the Σ65 (810)[001] symmetric tilt grain boundary in diamond-cubic Si by HSE06 (remark: from thin grains and few k-points, so it can be tenths of an eV off) → computed band gap 1.19 eV, highest occupied level relative to the bulk valence band maximum -0.02 eV, lowest unoccupied level relative to the bulk conduction band minimum 0.03 eV